Calculations on a (112̄0)-oriented MgZn2-type Mo₂Ni₃Si surface with the study of adsorption in BEEF-vdW (on RPBE's structures) yield a standard deviation σ_BEEF of the binding energy of adsorbed OH of 0.22 eV, a σ_BEEF-vdW(ΔE_ads(Cl)) of 0.11 eV and a BEEF-vdW ensemble uncertainty in the adsorption energy difference between Cl and OH of 0.16 eV.

With the study of adsorption in BEEF-vdW (on RPBE's structures), we obtain for a (100)-oriented CdGa₂SnAs₄ surface in I4̄, #82 (slab: large) a standard deviation σ_BEEF of the binding energy of adsorbed OH of 0.23 eV, a standard deviation σ_BEEF of the binding energy of adsorbed OOH of 0.33 eV and a BEEF-vdW ensemble uncertainty in the adsorption energy difference between OH and OOH of 0.19 eV.